{"compound": "Al2SiO5", "space_group": "Cmcm", "method": "HSE06", "mean electron mass [electron masses]": 0.41}
{"compound": "HfTi₄MoN₆", "space_group": "C2/m", "system": "(110) surface, 8.6 Å film", "method": "r2SCAN+rVV10", "density of states within about 0.2 eV of the Fermi level [states/eV per atom]": 0.442}
{"compound": "MgMnIn₄Se₅S₃", "space_group": "P1", "method": "r2SCAN", "net moment [μB per atom]": 0.36}
{"compound": "Ba2ZrGeO6", "space_group": "Fm-3m", "system": "neutral Cu interstitial, 40-atom cell", "method": "PBE0-1/3", "computed widest gap near the Fermi level [eV]": 5.055, "computed gap between filled and empty levels [eV]": 0.000}
{"compound": "yttrium disilicide (YSi₂)", "system": "slab model of the (110) surface, about 8 Å thick, with Lu for the outermost Y", "method": "rev-vdW-DF2", "density of states within about 0.2 eV of the Fermi level [states/eV per atom]": 0.443}
{"compound": "A15 V₃Sb", "method": "r2SCAN-L", "density of states within about 0.4 eV of the Fermi level [states/eV per atom]": 0.807}
{"compound": "Ga₃Al₂BAs₆", "space_group": "P3m1", "system": "neutral missing As atom (V_{As}) (site 2 of 6), 48-atom cell", "method": "PBEsol", "remark": "doubtful: the moment doesn't fit the electron count, so bands are partly filled on this k-mesh", "net spin moment of the cell [μB]": 0.778, "largest spin moment on one atom [μB]": 0.052}
{"compound": "Rb2YScS4", "space_group": "P-3m1", "method": "PET-OMat-S (machine-learned potential)", "lowest optical phonon at the zone centre (negative if imaginary) [cm⁻¹]": 49.13}
{"compound": "SnGe4C", "space_group": "I-4m2", "system": "(100) surface, 5.7 Å film, hydrogen-capped", "method": "HISS", "computed smallest direct gap [eV]": 0.678}
{"compound": "Ga₂Al₈P₄SbAs₅", "space_group": "C2", "method": "HSE06", "energy of mixing from GaAl4P2As3 and GaAl4P2Sb3 in the Imm2 structure [meV/atom]": 8.955}
{"compound": "Li₃Ba₂NbN₄", "space_group": "C2/c", "system": "(001) surface, 9.6 Å film", "method": "optB88-vdW", "computed smallest direct gap [eV]": 1.538}
{"compound": "MgBeCd2Te4", "space_group": "Cm", "system": "(010) surface, 11.0 Å film", "method": "PBEsol", "computed smallest direct gap [eV]": 1.798}
{"compound": "SrCaIr2Si2", "space_group": "P4mm", "system": "Ni substituting for Ir, 1 in 8", "method": "MACE-MPA-0 (machine-learned potential)", "remark": "doubtful: it relaxed to a cell whose proportions differ from the given one's by over 8%", "substitution energy [eV]": 0.95}
{"compound": "CuO", "space_group": "P42/mmc", "method": "HSEsol", "density of states within about 0.4 eV of the Fermi level [states/eV per atom]": 0.380}
{"compound": "Ni₃Ge", "space_group": "Pmmn", "method": "PET-OMat-S (machine-learned potential)", "energy of formation [eV per atom]": -0.24, "lab value": "Ni3Ge (Pm-3m): formation enthalpy = -117 kJ/mol"}
{"compound": "ScCo₄Zn", "space_group": "F4̄3m", "system": "neutral missing Zn atom (V_{Zn}), 24-atom cell", "method": "PBEsol+DMFT", "largest lasting moment of a d shell in the paramagnet [μB]": 0.600, "largest instantaneous moment of a d shell [μB]": 1.522}
{"compound": "K2NiF4", "space_group": "I4/mmm", "system": "(001) surface, 19.4 Å film", "method": "r2SCAN", "remark": "not the ground state", "surface energy [J/m²]": 0.22}
{"compound": "SnPt₂S₂Se₄", "space_group": "P3m1", "method": "HSE06+D3(BJ)", "computed gap between filled and empty levels [eV]": 0.193}
{"compound": "In4GaP5", "space_group": "I-4", "method": "PET-MAD-S 1.6+D3(BJ) (machine-learned potential)", "volume [Å³ per atom]": 24.2}
{"compound": "Mg₆S₅Se", "space_group": "C2/m", "method": "HSE06", "lattice constant a [Å]": 6.420, "lattice constant b [Å]": 11.12, "lattice constant c [Å]": 6.416}
{"compound": "Hf₂TiN₃", "space_group": "P2₁/m", "system": "substitutional S on the N site (S_{N}) (next to 5 Hf and 1 Ti), 1 in 12", "method": "r2SCAN", "density of states within about 0.4 eV of the Fermi level [states/eV per atom]": 0.350}
{"compound": "RbK2H2F", "space_group": "I4/mmm", "system": "(100) surface, 7.9 Å film", "method": "r2SCAN", "surface energy [J/m²]": 0.34}
{"compound": "Sc₇Ge₂Te₂", "space_group": "Imm2", "method": "r2SCAN+rVV10", "volume [Å³ per atom]": 22.2}
{"compound": "La₄Rh₃", "space_group": "I4̄3d", "system": "neutral Rh self-interstitial (Rhᵢ), 28-atom cell", "method": "vdW-DF3-opt2", "remark": "doubtful: the average over energy may be far from the value at the Fermi level itself, and can even change the other way", "density of states within about 0.4 eV of the Fermi level [states/eV per atom]": 0.599}
{"compound": "Pb₂CdS₃", "space_group": "Immm", "system": "(001) surface, 18.2 Å film", "method": "HSEsol", "ionization potential [eV]": 4.67}
{"compound": "Ti₃Co₂Cu", "space_group": "P3̄m1", "system": "(101̄0) surface, 14.5 Å film", "method": "BEEF-vdW", "remark": "doubtful", "work function [eV]": 3.98}
{"compound": "Cd₆SSe₅", "space_group": "Cmmm", "method": "PBEsol", "density of states within about 0.4 eV of the Fermi level [states/eV per atom]": 0.326}
{"compound": "TiMo₅Al₂", "space_group": "R3̄m", "method": "r2SCAN+SOC", "density of states within about 0.4 eV of the Fermi level [states/eV per atom]": 1.071}
{"compound": "Pd₈Ag", "space_group": "C2/m", "method": "EAM (force field)", "volume [Å³ per atom]": 14.9}
{"compound": "Zr₁₂In₃Ga", "space_group": "P4/mmm", "system": "neutral missing In atom (V_{In}) (site 1 of 2), 32-atom cell", "method": "HSE06", "density of states within about 0.4 eV of the Fermi level [states/eV per atom]": 0.766}
{"compound": "Ti₂VN₃", "space_group": "P2₁/m", "system": "(010) surface, 8.8 Å film", "method": "PBEsol", "mean distance to the nearest neighbour [Å]": 1.988, "distance between the film's outermost nuclei [Å]": 7.338, "shortest distance between two atoms [Å]": 1.886}
{"compound": "NbP2", "space_group": "C2/m", "system": "(110) surface, 12.0 Å film", "method": "vdW-DF3-opt2", "remark": "doubtful: it includes the strain energy of another functional's geometry", "surface energy [J/m²]": 1.85}